DFT results

Within DFT-HSE06, the Zn(Sn)–Ta(Sn) pair in rutile tin dioxide (charge 0, spin 1/2, about Cs symmetry, nucleus: Ta with 6 O at 1.86 to 2.09 Å, part of the defect, 4.92 Å from the atom with the most spin) (remark: transition-metal guests' couplings missed their lab check; the PAW potential made test molecules' isotropic parts too large; the isotropic part lacks core polarization; in a test radical the isotropic part was over 25% off the all-electron value) is found to have a tantalum-181 hyperfine A-tensor principal value closest to zero of -0.02 MHz, an intermediate-magnitude principal value of the ¹⁸¹Ta hyperfine coupling tensor of -0.06 MHz and a principal ¹⁸¹Ta hyperfine coupling constant (largest in magnitude) of 0.19 MHz.